DFT results

TM gives the (110) surface of Heusler HfNi2Al (Fm-3m) (10.6 Å film) a density of states N(E) averaged over approximately E_F ± 0.2 eV of 0.615 states/eV per atom.
LDA (VWN) gives the (110) surface of Mg3Zn2In (P4/mmm) (4.6 Å film) (remark: doubtful) a density of states N(E) averaged over approximately E_F ± 0.2 eV of 0.570 states/eV per atom.
PBEsol predicts that a (100)-oriented surface of Al2Ag2Ba (P4/nmm, #129) (4.6-Å-thick slab) has a density of states N(E) averaged over approximately E_F ± 0.2 eV of 0.664 states/eV per atom.
BEEF-vdW gives a (010)-oriented surface of Sn2PtLa2 (C2/m, #12) (7.0-Å-thick slab) a density of states N(E) averaged over approximately E_F ± 0.2 eV of 0.867 states/eV per atom.
HSE06 gives a (001)-oriented surface of FeNb8 (Fmmm, #69) (13.6-Å-thick slab) a density of states N(E) averaged over approximately E_F ± 0.2 eV of 0.850 states/eV per atom.
r2SCAN gives ZnNiIrBa (R3m, #160) a density of states N(E) averaged over approximately E_F ± 0.2 eV of 0.527 states/eV per atom and an avg. Fermi velocity v_F of 3.923 10⁵ m/s.
vdW-DF2 predicts that a (010)-oriented surface of Mo3Ti (P2_1/m, #11) (6.6-Å-thick slab) has a density of states N(E) averaged over approximately E_F ± 0.2 eV of 1.105 states/eV per atom.
HSE06 predicts that Ni5Fe (P4/mmm, #123) has a density of states N(E) averaged over approximately E_F ± 0.2 eV of 0.432 states/eV per atom, a spin polarization around the Fermi energy of -52.49 % and a largest local spin magnetic moment μ_spin of 3.175 μ_B.
vdW-DF2 gives CuAg6 (R-3, #148) a density of states N(E) averaged over approximately E_F ± 0.2 eV of 0.257 states/eV per atom.
r2SCAN gives a (110)-oriented surface of beta-wolfram (15.1-Å-thick slab) a density of states N(E) averaged over approximately E_F ± 0.2 eV of 0.722 states/eV per atom.
r²SCAN+rVV10 gives a (110)-oriented surface of InMnTi2 (P4/mmm, #123) (4.3-Å-thick slab) a density of states N(E) averaged over approximately E_F ± 0.2 eV of 0.748 states/eV per atom.
PBEsol gives a (10-10)-oriented surface of AuNiPd2 (R-3m, #166) (5.6-Å-thick slab) a density of states N(E) averaged over approximately E_F ± 0.2 eV of 1.374 states/eV per atom, a spin polarization around the Fermi energy of -64.28 % and a largest local spin magnetic moment μ_spin of 0.976 μ_B.
PBEsol predicts that the (110) surface of PuRu (Pm-3m) (9.4 Å film) (remark: doubtful) has a density of states N(E) averaged over approximately E_F ± 0.2 eV of 2.796 states/eV per atom, a spin polarization around the Fermi energy of 74.31 % and a largest local spin magnetic moment μ_spin of 5.109 μ_B.
HSE06 gives Mo4W5Nb (P4/mmm, #123) (remark: doubtful) a density of states N(E) averaged over approximately E_F ± 0.2 eV of 0.421 states/eV per atom.
LDA predicts that the (110) surface of Ti3PN (Cmcm) (6.0 Å film) has a density of states N(E) averaged over approximately E_F ± 0.2 eV of 0.902 states/eV per atom.
HSE06 predicts that a (101)-oriented surface of Hf2Ge (I4/mcm, #140) (10.2-Å-thick slab) has a density of states N(E) averaged over approximately E_F ± 0.2 eV of 0.348 states/eV per atom.
WC gives a (100)-oriented surface of Pd7Sc3 (C2/m, #12) (7.0-Å-thick slab) (remark: doubtful) a density of states N(E) averaged over approximately E_F ± 0.2 eV of 0.485 states/eV per atom.
r2SCAN gives a (001)-oriented surface of Cu4Ag (C2/m, #12) (4.1-Å-thick slab) a density of states N(E) averaged over approximately E_F ± 0.2 eV of 0.287 states/eV per atom.
r2SCAN predicts that a (100)-oriented surface of MoTa (C2/m, #12) (4.0-Å-thick slab) has a density of states N(E) averaged over approximately E_F ± 0.2 eV of 1.137 states/eV per atom.
SG4 gives CaAuAgIn (F-43m) a density of states N(E) averaged over approximately E_F ± 0.2 eV of 0.394 states/eV per atom, an avg. Fermi velocity v_F of 8.811 10⁵ m/s, a Voigt–Reuss–Hill shear modulus of 22.14 GPa, a VRH-averaged elastic modulus E of 60.26 GPa, an elastic stiffness constant C11 of 88.35 GPa and an elastic stiffness constant C12 of 64.31 GPa.
vdW-DF3-opt2 predicts that TiPd7 (I4/mmm) has a density of states N(E) averaged over approximately E_F ± 0.2 eV of 0.891 states/eV per atom.
PBEsol gives a slab cut parallel to the (100) plane of Ga3PtBa (slab thickness of about 11 Å) a density of states N(E) averaged over approximately E_F ± 0.2 eV of 0.622 states/eV per atom.
HISS+SOC gives a (010) film of Zr3Pt3ZnAl2 (about 12 Å thick ({10-10} on the underlying hexagonal axes), with Pd for the outermost Pt) a density of states N(E) averaged over approximately E_F ± 0.2 eV of 0.458 states/eV per atom.
OFR2 predicts that Zn2Ba (Imma, #74) has a density of states N(E) averaged over approximately E_F ± 0.2 eV of 0.615 states/eV per atom.